Computed values

MACE-MPA-0 (machine-learned potential) run on monoclinic CoFe₃Al (space group Cm) (remark: doubtful: the cell and its end members may not have kept one structure) finished: alloy formation enthalpy from the I4/m parent compounds Fe₄Co and Al₄Co = -103.3 meV/atom